Ag4Bi3InS8 in R-3m; r²SCAN with spin–orbit coupling (remark: The undoped crystal's own electrons and holes change the coefficient by 10 μV/K or more up to 10²⁰ per cm³ at 300 K, up to 10²¹ at 600 K and up to 10²¹ at 900 K, and the second set's often at heavier doping and lower temperature too. Those values hang on the overlap, and on giving electrons and holes the same relaxation time. r2SCAN can close a real gap. HSE06 gives these bands a gap of 0.06 eV); ni(300 K): 7e+19 cm⁻³; ni(600 K): 9e+19 cm⁻³; ni(900 K): 1.2e+20 cm⁻³
alpha-Na2MgPb; HSE06 with spin–orbit coupling; ni(300 K): 5.2e+19 cm⁻³; ni(600 K): 6.5e+19 cm⁻³; ni(900 K): 9.3e+19 cm⁻³